First-principles data

Calculations on a Li substitutional (Li_W) in wolfram (Im-3m, no. 229) with PBEsol on r²SCAN geometries (remark: not checked against measurements) yield a dissolution energy of Li, referenced to bulk Li of 1.42 eV. Calculations on a surface Si atom (bonded to H and 3 Si, and to B of the adsorbate; 0.1 Å below the adsorbate-free surface's top heavy atom) beside intact adsorbed BH3 on Si(100)-(2×1), with one H on each dimer atom (coverage 0.85 per nm²) with r²SCAN+rVV10 yield a Si–H bond length of 1.64 Å, a smallest bond length d(Si–Si) of 2.34 Å, a longest Si-Si bond distance of 2.44 Å and an interatomic distance of the Si-B bond (substrate to adsorbate) of 2.24 Å.